Ti2PbSrO6 (P4mm, no. 99), in the CaPbTi2O6 lattice by HSE06 → calculated VBM–CBM gap 3.05 eV; vs observed: Pb0.5Sr0.5TiO3 (alloy): optical gap 3.55 eV (film)
A15 PbV3 (Pm-3n, no. 223), +0.8% uniaxial strain parallel to [111] by LDA (VWN) → calculated VBM–CBM gap 0.00 eV; vs observed: unstrained PbV3 (A15, Pm-3n): band gap 0 eV (a metal, no gap)
MgLi (P4/mmm, no. 123) by revPBE → calculated VBM–CBM gap 0.00 eV
Zn5CdO6 (P3m1, no. 156), (0001) biaxial strain, ε = +0.5% by HSE06@PBE → calculated VBM–CBM gap 1.73 eV